{"compound": "rock-salt HfN", "space_group": "Fm-3m", "system": "(001) surface, 9.1 Å film", "method": "PBE", "vacuum work function [eV]": 2.28, "observed": "HfN (Fm-3m): work function 3.7 eV"}
{"compound": "(010)-oriented Li2TaSbN4 surface", "space_group": "C2/m", "system": "4.6 Å slab", "method": "LDA", "vacuum work function [eV]": 4.92}